Task: estimate the MACE-MPA-0+D3(BJ) (machine-learned potential) result for ScHO$_{2}$ in Cmc2$_{1}$, #36.
Answer: cell volume per atom 10.4 Å3/atom

Task: estimate the DFT (PBE) result for VNbTi$_{2}$O$_{8}$ in Cmm2, #35.
Answer: cell volume per atom 10.9 Å3/atom

Q: What does DFT (LDA) give for WTiZnO$_{6}$ in Cm, #8 (+2% strain applied along the [100] axis)?
A: The cell volume per atom is 11.4 Å3/atom.

Q: What does DFT (PBE) give for GaScO$_{3}$ in R32, #155?
A: The cell volume per atom is 11.1 Å3/atom.